Computed values

Compound; Space group; Case; Theory; Remark; Result
amorphous oxide of Ga and Zn in the atomic ratio 1:5; -; "O atom (bonded to 1 Ga and 2 Zn; 3.00 Å from the defect) at interstitial H (charge -1; as H on metal; nearest metals Zn at 1.6 Å, Zn at 1.7 Å, Zn at 2.7 Å, Zn at 2.9 Å and Zn at 3.0 Å)"; r²SCAN; "not checked against measurements; a learned potential made the glass; usually not the lowest form at this charge; includes a lasting rearrangement of the glass; without the cell's charged background, about 0.2 eV higher per unit of positive charge; with the core hole its sign may differ"; "O 1s BE shift (initial state only) vs. mean O BE of the defect-free film 0.19 eV; initial-state ΔBE(O 1s) vs. the same atom without the defect 0.07 eV"
gaseous [GaH3]2; -; name: gallium trihydride dimer; binary-encounter-Bethe (BEB) theory on G0W0 levels//ωB97X-D3(BJ); not checked against measurements; "total ionization cross section at an incident electron energy of 12 eV 0.117 Å²; total ionization cross section at an incident electron energy of 15 eV 1.39 Å²; total ionization cross section at an incident electron energy of 20 eV 3.48 Å²; total ionization cross section at an incident electron energy of 30 eV 6.18 Å²; total ionization cross section at an incident electron energy of 50 eV 8.28 Å²; total ionization cross section at an incident electron energy of 70 eV 8.67 Å²"
unmodified ZrN (100) surface; -; ordered monolayer of the carboxylic acid C5H10O2 (R-COOH → RCOO* + ½ H2, R = butyl), 3.82 molecules/nm², 2 per cell; rev-vdW-DF2; -; "gauche defect count of the molecular tails 0 per cell; average number of molecule–surface bonds 2 per molecule; average adsorbate–substrate bond length d(O–Zr) 2.21 Å"
elemental tantalum; No. 229; Ta-vacancy-assisted migration of Ta-site Ge, path: the lowest for long-range travel; GGA-PBEsol; this method missed its lab check; "lowest eigenvalue of the saddle-point elastic dipole tensor relative to the orientation-averaged ground state (positive for lattice expansion) -3.8 eV; ΔP2 (ΔP1 ≤ ΔP2 ≤ ΔP3), principal values of the saddle-point elastic dipole minus the orientation-averaged ground-state dipole, positive = expansive 2.2 eV; ΔP_max, largest principal elastic dipole of the transition state after subtracting the orientation-averaged ground-state dipole (positive for dilatation of the crystal) 3.3 eV"
amorphous In-Ga-Zn-O (In:Ga:Zn = 1:1:2); -; "Zn atom (neighbours O at 2.03, 2.03, 2.05 and 2.15 Å; H at 1.76 Å; nearest metal Zn at 2.75 Å; 1.76 Å from the defect) at interstitial H (charge -1; as H on metal; nearest metals Zn at 1.8 Å, Zn at 1.8 Å, Zn at 2.5 Å, Zn at 2.7 Å and In at 3.0 Å)"; r²SCAN; "such values missed their lab check; a learned potential made the glass; usually not the lowest form at this charge"; "⁶⁷Zn C_Q 11.5 MHz; asymmetry parameter of the nuclear quadrupole interaction 0.30"
Al2O3 on InGaZnO4 (both amorphous); -; "O vacancy with added 2 H (charge +4; 6.3 Å into the amorphous InGaZnO4 from the interface; nearest its centre are Ga at 1.8 Å, O at 2.1 Å and O at 2.1 Å) in a stack"; PBEsol on HSE06 geometries; "atoms' shifts narrowly missed their lab check; one small model of the interface; includes a wider rearrangement of the stack; an unsure alignment; the passivant doesn't stay bonded at the defect"; "initial-state In 3d binding energy shift due to the defect, for a single atom 2.7 Å from the defect centre 0.61 eV; initial-state ΔBE(O 1s) due to the defect (single atom, lower ΔBE of 2 site types 2.7 Å from defect center) 1.12 eV; defect-induced chemical shift of the oxygen 1s binding energy (initial state, one atom, higher-valued of 2 environments at 2.7 Å from the defect centre) 1.29 eV; initial-state O 1s binding energy shift due to the defect, for a single atom 2.8 Å from the defect centre 1.05 eV; initial-state Zn 2p binding energy shift due to the defect, for a single atom 3.0 Å from the defect centre 0.87 eV; initial-state In 3d binding energy shift due to the defect, for a single atom 3.1 Å from the defect centre 0.45 eV"
Ge(111), H-capped at every top Ge atom, with F in place of 4.8 H per nm²; -; removal of one surface atom as GeF4(g), surface unit cell of 1.25 nm²; RPBE//r2SCAN+rVV10; "not checked against measurements; an upper bound"; ΔE_rem (minimum over sites found, any ligands supplied by the surface) 2.93 eV
Ru(0001), with a quarter layer of O in hcp hollows (2×2); -; "C atom (bonded to 3 H and Zn; one of 2 alike) of intact adsorbed ZnMe2, coverage 0.99 per nm²"; PBEsol ΔSCF on r2SCAN+rVV10 geometries; "not checked against measurements; at best metastable, as a reacted form is lower"; ΔBE(C 1s) + Φ(adsorbate-free surface), relative to C coordinated to 3 H and one Zn in gaseous ZnMe2 -1.55 eV
(111)-oriented silver with a clean surface; -; etch step ClF3(g) → ClF2 (on 3 Ag) + F (on 3 Ag) (ClF3 breaking its Cl-F bond), surface unit cell of 1.15 nm²; RPBE//r2SCAN+rVV10; not checked against measurements; energy of the product relative to the separated reactants -3.22 eV
elementary step SiH3Cl* → SiH3* + Cl* on the Si termination of tetragonal WSi2(112) at 16.9 nm⁻² F precoverage; -; 1.24 nm² surface supercell; harmonic transition-state theory on RPBE//rev-vdW-DF2; "the surface itself rearranges; the layer has a lower arrangement that the search missed; the layer rearranges into a higher form than its reference, and a lower one may exist; may include a further rebuilding of the surface; the reactant is unbound in this method, so this means little"; "lg(k_fwd/s⁻¹) at 200 °C -44.2; lg(k_fwd/s⁻¹) at 300 °C -34.5; lg(k_fwd/s⁻¹) at 400 °C -27.7"
absorbed moisture (a single H2O, molecular or as two -OH groups) in amorphous indium-gallium-zinc oxide with a metal atom ratio of 1:4:1; -; at a site beside a void where it rests at charge 0 as two hydroxyls, with O bonded to Zn at 2.01 Å, Zn at 2.08 Å, In at 2.17 Å, and O bonded to Ga at 1.98 Å, Ga at 1.98 Å, Fermi level at the conduction band minimum, against water vapour; HISS; "a learned potential made the glass; not checked against measurements, and a related check on crystals missed; without dispersion; one site in one model"; formation energy in charge state 0 -0.21 eV
carborundum; No. 216; interstitial Li at the Si core of the Lomer edge dislocation, Burgers vector 1/2⟨110⟩, line along ⟨110⟩, glide plane (001), core structure: 5/7 ring, one defect per 12.3 Å of line; r²SCAN; "this method missed its lab check in Si; the crystal between the cell's cores is strongly sheared"; "defect–dislocation binding energy at EF = EV + 0.34 eV, positive for attraction 1.65 eV; defect–dislocation binding energy at EF = EV + 1.66 eV, positive for attraction 1.65 eV"
amorphous oxide of Ga and Zn in the atomic ratio 2:1; -; "Zn atom (bonded to 4 O; 3.73 Å from the defect) at interstitial H (charge -1; as H on metal; nearest metals Ga at 1.6 Å, Ga at 2.7 Å, Zn at 2.8 Å, Zn at 3.0 Å and Ga at 3.0 Å)"; LAK on r2SCAN geometries; "such values missed their lab check; a learned potential made the glass; usually not the lowest form at this charge; includes a lasting rearrangement of the glass"; ⁶⁷Zn C_Q 23.6 MHz
wurtzite BeO; P63mc; interstitial N, charge -1, no free-carrier scattering, 1e20 defects/cm³, averaged over directions; HSE06 (partly with r2SCAN force constants) + T-matrix and Boltzmann transport; "the same calculation in r2SCAN missed its lab check on dopants that give free carriers; the defect's scattering is probably a little low"; "relative reduction in κph (300 K) 57 %; extra thermal resistivity at T = 300 K 3.5 m K/kW"
clean Pt(111) single-crystal surface; -; ordered monolayer of the thiol C11H25NS (R-SH → RS* + ½ H2, R = 11-aminoundecyl), 3.75 molecules/nm², 1 per cell; BEEF-vdW on rev-vdW-DF2 geometries; "this kind of calculation missed its lab check; such changes were mostly too negative"; Φ_coated − Φ_uncoated -1.73 eV
water attack on the SiN_x model cluster SiF3-N(SiH3)2 in the aqueous phase with rupture of the Si–N bond; -; pure water, 6 explicit water molecules added, via the associative pathway; r2SCAN-D4/SMD//B3LYP-D4; "this method missed its lab check; the vibrations don't confirm a saddle; ωB97M-V's Si-N barriers are far below those from measured etch rates"; "ΔG‡ at 25 °C (maximum rise in G from the reactants or any prior minimum) 34.7 kJ mol⁻¹; log10 k (Eyring, per bond, k in s⁻¹, 25 °C, pure water) 6.7"
monoclinic HfO2(-111) hydroxylated to 2.3 bridged and 2.3 terminal OH groups/nm²; -; "C atom (bonded to O and Co; C-O 1.16 Å, C-Co 1.73 Å) of intact adsorbed Co(CO)3(NO), θ = 0.76 nm⁻²"; PBEsol ΔSCF on r2SCAN+rVV10 geometries; "not checked against measurements; a bond of the surface opens; less sure, as electrons probably drifted into a level that the hole pulls down"; C 1s CLS vs. gaseous Co(CO)3(NO) (C site bonded to O and Co) -1.91 eV
perovskite CaTiO3:Zn (1 Zn_Ca per 8 f.u.); -; σ = 0, Pm, pseudocubic axes sorted a ≤ b ≤ c; DFT-LDA; "not checked against measurements; the perovskite cell's tilts and polarity may come from its cation order; includes local shifts around the defects"; "average polar displacement of Ti along a 0.037 Å; site-averaged Ti polar displacement δb 0.000 Å; average Ti polar off-centering along c 0.107 Å"
m-HfO2(010) clad between Pt(111) electrode layers; -; "Pt atom (bonded to 9 Pt at 2.69 to 2.84 Å; 2.7 Å from the defect's centre; in the electrode's outer plane) at F on O's site (2.4 Å into the monoclinic HfO2(010) from the electrode's outer plane) in a stack"; r2SCAN ΔSCF; "atoms' shifts narrowly missed their lab check; one small model of the interface"; Pt 4f XPS peak shift on the binding-energy scale, measured from the mean position inside the defect-free electrode -0.15 eV
diffusion of the substitutional S–Al-vacancy pair along the Σ3 (112)[1-10] STGB of CsCl-type RhAl; -; -; RPBE; not checked against measurements; energy of the defect at the boundary minus that of the same defect in bulk RhAl -0.98 eV
transition structure of the aqueous acid hydrolysis (H3O⁺) of Ti-O in the Ti(OH)3-OTi(OH)3 model cluster of TiO2; -; "4 further explicit waters, etchant at 1 mol/L, hydrolysis; at this point: Ti-O breaks"; ωB97M-V/SMD//B3LYP-D4; -; "WBI(Ti–O_leaving) 0.04; partial charge on the central Ti from IAO population analysis 1.41 e; partial charge on the leaving oxygen from intrinsic atomic orbital analysis -0.75 e"
amorphous In-Ga-Zn-O (In:Ga:Zn = 1:3:2); -; "Zn atom (neighbours O at 1.91, 2.01 and 2.05 Å; H at 1.64 Å; nearest metal Ga at 3.00 Å; 1.64 Å from the defect) at an O vacancy with one H 2.1 Å away (charge -1; as H on metal; the missing O was bonded to 1 In, 1 Ga and 1 Zn; the metals nearest to the vacant site are Zn at 1.5 Å, Ga at 1.6 Å, In at 2.4 Å, Ga at 3.1 Å and Zn at 3.3 Å)"; r2SCAN ΔSCF; "not checked against measurements; a learned potential made the glass; the structure isn't a minimum in HSE06; metals trap two of the electrons, and in HSE06 such forms are almost never as stable as charge +1; without the cell's charged background, about 0.2 eV higher per unit of positive charge"; Zn 2p core-level binding energy shift relative to the Zn average in the defect-free film -0.29 eV
clean Rh(111) single-crystal surface; -; ordered monolayer of the phosphonic acid C11H26NO3P (R-PO(OH)2 → RPO3H* + ½ H2, R = 11-aminoundecyl); rev-vdW-DF2; "not checked against measurements; a small difference, which magnifies errors"; "reaction energy per additional molecule as coverage goes from 3.22 to 4.02 nm⁻² (negative if favourable) -2.6 eV; reaction energy per additional molecule as coverage goes from 4.02 to 4.60 nm⁻² (negative if favourable) -2.2 eV"
amorphous oxide of In and Ga in the atomic ratio 1:2; -; Ga atom (bonded to 5 O at 1.84 to 2.22 Å), melt-quench model no. 5, without defects; r²SCAN; "such values missed their lab check; a learned potential made the glass"; "quadrupole interaction constant C_Q of the ⁷¹Ga nucleus -19.0 MHz; asymmetry parameter of the nuclear quadrupole interaction 0.48"